{"compound": "Ta6Nb", "space_group": "C2/m", "system": "(100) surface, 15.4 Å film", "method": "HSE03", "remark": "doubtful: it includes the strain energy of another functional's geometry", "γ_surf [J/m²]": 2.7}
{"compound": "Sr4CaO5 (110) surface", "space_group": "I4/m, No. 87", "system": "11.3-Å-thick slab", "method": "PBEsol", "electron affinity [eV]": 1.1}
{"compound": "Ni3Cu2Al", "space_group": "P-3m1, No. 164", "method": "PBEsol", "lowest Γ-point phonon frequency excluding acoustic modes (imaginary reported as negative) [cm⁻¹]": 112.0}
{"compound": "CaGaAl2", "space_group": "Pnma", "method": "PBEsol", "calculated band-gap energy [eV]": 0.0}
{"compound": "PtZnIn (110) surface", "space_group": "F-43m, No. 216", "system": "10.9-Å-thick slab", "method": "HSE12s+SOC", "calculated band-gap energy [eV]": 0.0}
{"compound": "SrPb4SeS4", "space_group": "Imm2", "method": "HSE06", "density ρ [g/cm^3]": 6.825, "⟨d_NN⟩ [angstrom]": 2.991, "lattice parameter along the a axis [angstrom]": 4.257, "b-axis lattice constant [angstrom]": 6.023, "c-axis length [angstrom]": 21.33, "average nearest-neighbor distance around Se (CN = 6) [angstrom]": 3.049}
{"compound": "full-Heusler HfNi2Sn (110) surface", "system": "6.6-Å-thick slab", "method": "HSE06", "remark": "doubtful: it includes the strain energy of another functional's geometry", "γ_surf [J/m²]": 1.7}
{"compound": "NiPdAu4Sn8", "space_group": "C2/m", "method": "r2SCAN", "density ρ [g/cm^3]": 10.01, "⟨d_NN⟩ [angstrom]": 2.706, "lattice parameter along the a axis [angstrom]": 18.81, "b-axis lattice constant [angstrom]": 4.388, "c-axis length [angstrom]": 7.701, "angle between the a and c axes of the conventional cell [°]": 96.73}
{"compound": "Sc3AsSe2", "space_group": "C2/m", "method": "HSE06", "incompressibility [GPa]": 88}
{"compound": "Ba3Sr3As4P2", "space_group": "P-62m", "system": "La substituting for Ba, 1 in 9", "method": "r2SCAN", "calculated largest spacing between adjacent energy levels near the Fermi level [eV]": 0.470, "calculated energy gap between occupied and unoccupied states [eV]": 0.000}
{"compound": "Al3GaSe3S2", "space_group": "Cm, No. 8", "method": "r2SCAN", "density ρ [g/cm^3]": 4.144, "⟨d_NN⟩ [angstrom]": 2.457, "lattice parameter along the a axis [angstrom]": 12.43, "b-axis lattice constant [angstrom]": 3.731, "c-axis length [angstrom]": 9.434, "angle between the a and c axes of the conventional cell [°]": 124.2}
{"compound": "Ti5MoMn6 (001) surface", "space_group": "Immm, No. 71", "system": "12.5-Å-thick slab", "method": "r2SCAN", "remark": "doubtful", "vacuum work function [eV]": 4.4}
{"compound": "TiNb2Ga2", "space_group": "P4/mbm, No. 127", "method": "HSEsol", "density of states N(E) averaged over approximately E_F ± 0.4 eV [states/eV per atom]": 0.551}
{"compound": "Sc6Au5Ga", "space_group": "Cmmm, No. 65", "method": "r2SCAN+SOC", "density of states N(E) averaged over approximately E_F ± 0.4 eV [states/eV per atom]": 0.627}
{"compound": "Ir2Co (100) surface", "space_group": "C2/m, No. 12", "system": "9.3-Å-thick slab", "method": "r2SCAN", "density of states N(E) averaged over approximately E_F ± 0.2 eV [states/eV per atom]": 0.998, "spin polarization around the Fermi energy [%]": -16.47, "highest spin magnetic moment among all atomic sites [μB]": 2.151}
{"compound": "In2GaAl2As5 (010) surface", "space_group": "Imm2, No. 44", "system": "4.1-Å-thick slab", "method": "r2SCAN+D4", "calculated smallest direct gap [eV]": 1.790}
{"compound": "Y2ZrP3", "space_group": "I4/mmm", "method": "r2SCAN", "density of states N(E) averaged over approximately E_F ± 0.2 eV [states/eV per atom]": 0.252}
{"compound": "TiCuSb (100) surface", "space_group": "I4/mmm, No. 139", "system": "11.6-Å-thick slab", "method": "r2SCAN", "γ_surf [J/m²]": 1.2}
{"compound": "BaSr2S3", "space_group": "C2/c", "method": "GAM", "ΔH_f [eV per atom]": -1.8}
{"compound": "Ni7Ge", "space_group": "P-6m2", "system": "Co substituting for Ni (site 1 of 3), 4.76% Co", "method": "PBEsol", "density of states N(E) averaged over approximately E_F ± 0.4 eV [states/eV per atom]": 1.322, "spin polarization around the Fermi energy [%]": -40.33, "net μ_spin per cell [μB]": 8.844, "highest spin magnetic moment among all atomic sites [μB]": 1.826}
{"compound": "Y5Ge6", "space_group": "Cmmm, No. 65", "system": "Sb at the Ge position (Sb_Ge) (9-fold site), 1 of 18 replaced", "method": "PBEsol", "ΔE_sub [eV]": 0.2}
{"compound": "SnPt3S8", "system": "neutral Sn antisite on the Pt site (Sn_Pt) (site 1 of 2) in a sheet, 36 atoms/cell", "method": "PBEsol", "calculated largest spacing between adjacent energy levels near the Fermi level [eV]": 1.559, "calculated energy gap between occupied and unoccupied states [eV]": 1.559}
{"compound": "Sr2CrN3", "space_group": "P-1, No. 2", "method": "LDA", "calculated smallest direct gap [eV]": 0.702}
{"compound": "Zr4AuAs (101) surface", "space_group": "P4/mcc, No. 124", "system": "6.3-Å-thick slab", "method": "HSE06", "remark": "doubtful: it includes the strain energy of another functional's geometry", "γ_surf [J/m²]": 1.7}